First-principles data

1. SiBr3N(CH3)2(a) → N(CH3)2(a) + SiBr3(a) at the Si-terminated NbSi2(10-12) surface: r2SCAN+rVV10//rev-vdW-DF2 (remark: the same calculation in rev-vdW-DF2 missed its lab check) activation barrier from the adsorbed reactant 1.28 eV, energy of the transition state relative to the gas-phase reactant 0.48 eV
2. reaction Ru(C2H5)Cp(CO)* → RuCp(CO)* + C2H5* on Ru(0001): optB88-vdW//rev-vdW-DF2 (remark: the same calculation in rev-vdW-DF2 missed its lab check) activation barrier from the adsorbed reactant 0.31 eV
3. reaction NH* → H* + N* on Mo/N-terminated β-Mo2N(001): r2SCAN+rVV10//rev-vdW-DF2 (remark: the same calculation in rev-vdW-DF2 missed its lab check) activation barrier from the adsorbed reactant 1.09 eV
4. reaction H2* → 2 H* on Al-terminated θ-CuAl2(001) precovered with 9.6 Cl per nm², surface cell area 1.46 nm²: optB88-vdW//rev-vdW-DF2 (remark: the same calculation in rev-vdW-DF2 missed its lab check on clean surfaces' barriers; the surface itself rearranges; the layer has a lower arrangement that the search missed; the saddle has no imaginary mode on a rigid slab; may include a further rebuilding of the surface; DFT didn't follow the whole path) activation barrier from the adsorbed reactant 1.23 eV, reverse activation barrier from the separately adsorbed products 1.65 eV
5. the reaction MoCl* → Mo* + Cl* on Mo(110): r2SCAN+rVV10//rev-vdW-DF2 (remark: the same calculation in rev-vdW-DF2 missed its lab check) activation barrier from the adsorbed reactant 0.08 eV
6. the reaction CH3CH* → CH3C* + H* on Al/Sc-terminated Al3Sc(111): r2SCAN+rVV10//rev-vdW-DF2 (remark: the same calculation in rev-vdW-DF2 missed its lab check) activation barrier from the adsorbed reactant 1.41 eV
7. reaction Ti(NH2)(Cp)* → Ti(Cp)* + NH2* on N/Ti-terminated TiN(100): RPBE//rev-vdW-DF2 activation barrier from the adsorbed reactant 1.56 eV
8. reaction Al(N(CH3)2)2(EtCp)* → Al(N(CH3)2)2* + (EtCp)* on Al/Co-terminated CoAl(110): RPBE//rev-vdW-DF2 activation barrier from the adsorbed reactant 0.11 eV, energy of the transition state relative to the gas-phase reactant -0.54 eV